{"formula": "AlGaSSe2", "sg": "Cc", "case": "(001)-plane biaxial strain: -1.5%", "xc": "HSE", "lowest zone-center optical phonon frequency (negative if imaginary) [cm-1]": 67.13}
{"formula": "WAl", "sg": "P4/mmm", "case": "on the lattice of TiAl", "xc": "EAM (force field)", "lowest zone-center optical phonon frequency (negative if imaginary) [cm-1]": 156.4}
{"formula": "HgCd4STe4", "sg": "R3m", "case": "-0.8% biaxial strain in the (0001) plane", "xc": "MACE-MPA-0 (machine-learned potential)", "lowest zone-center optical phonon frequency (negative if imaginary) [cm-1]": 18.90}
{"formula": "IrLiO2", "sg": "P-3m1", "xc": "r²SCAN", "lowest zone-center optical phonon frequency (negative if imaginary) [cm-1]": -175.6, "average electronic part of the relative permittivity": 5.572, "orientationally averaged refractive index in the long-wavelength limit": 2.361, "birefringence n_∥ − n_⊥ relative to the optic axis": -0.590}